## cubic elpasolite Cs2LiLaBr6
the RPA on the volume (on r²SCAN's orbitals) results
volume by the RPA: 34.87 Å³ per atom